Calculated properties

HSE06 run on (100)-oriented Ba(NO3)Cl surface [Pnma], terminated by O over half a plane of N, 2 O, Cl and Ba, from the bulk band edges finished: electron affinity (EA) = 4.21 eV
r2SCAN+rVV10 with HSE06 band edges run on InAl3Sb4 [P-43m], O on Sb's site, in the growth that favours it most finished: energy of defect formation with the Fermi level at the gap centre = 3.01 eV
HSE06 run on (001)-oriented Cd2Sn2SbP3 surface [C2], terminated by half a plane of Sb over Cd, from the bulk band edges finished: electron affinity (EA) = 3.96 eV
r2SCAN with HSE06 band edges run on RbIn5S8 [C2/m], S_i center, at the chemical potential limit most favorable to the defect (remark: further charges may be stable) finished: energy of defect formation with the Fermi level at the gap centre = 0.80 eV
r2SCAN with HSE06 band edges run on CdPtGeO5 [C2/c], Ho_Cd center, Δμ from equilibrium with the host's decomposition products (remark: further charges may be stable) finished: formation energy E_f of the defect with charge +1 for a Fermi level at the top of the valence band = 0.24 eV, formation energy E_f of the defect with charge 0 for a Fermi level at the top of the valence band = 1.99 eV
r²SCAN run on (130)-oriented YAlSi surface [Cmcm], terminated by Si over Y finished: WF = 3.92 eV
HSE06 run on wurtzite GaN, (Mg_Ga–Mg_Ga) defect complex finished: total magnetic moment in charge state -1 = 1 μ_B, total magnetic moment in charge state -2 = 0 μ_B
r2SCAN+U+rVV10 run on MnV2Cl6 [C2/m] finished: first-neighbor distance r(V–Cl) = 2.49 Å, first-neighbor distance r(Mn–Cl) = 2.53 Å
r2SCAN+rVV10 with HSE06 band edges run on CsNaTe [P4/nmm], Tm_Na center, at the chemical potential limit most favorable to the defect (remark: further charges may be stable) finished: energy of defect formation with the Fermi level at the gap centre = -0.21 eV
r2SCAN with HSE06 band edges run on PdSO4 [C2/c], N_O center, 8f (0.17, 0.06, 0.79), growth conditions giving the lowest defect formation energy finished: energy of defect formation with the Fermi level at the gap centre = 3.27 eV
r2SCAN on a learned potential's paths run on 6H-ZnS [P63mc], S migration by the vacancy mechanism, charge: -2, path: the easiest finished: diffusion energy barrier = 1.70 eV
r²SCAN run on (100)-oriented L21 Ni2CuSn surface, terminated by half a plane of Ni over CuSn finished: WF = 4.44 eV
r2SCAN+rVV10 with HSE06 band edges run on GaSe [C2/m], I_Se center, on the 4i (0.04, 0, 0.33) site (remark: further charges may be stable) finished: emission linewidth at room temperature for hole capture by the -1 charge state = 0.37 eV
r²SCAN run on WN2 [Fd-3m], (311) surface, ending in half a plane of N over W finished: surface energy = 1.53 J/m²
r2SCAN+rVV10 on a learned potential's paths run on MgTe [F-43m], Mg migration by the interstitial mechanism, charge: 2, path: the easiest finished: diffusion energy barrier = 0.81 eV
r²SCAN run on rhombohedral LaAlO3, (V_O–Mg_Al) defect complex finished: (0/+1) level relative to the valence band maximum = 2.85 eV, (−1/0) level relative to the valence band maximum = 3.38 eV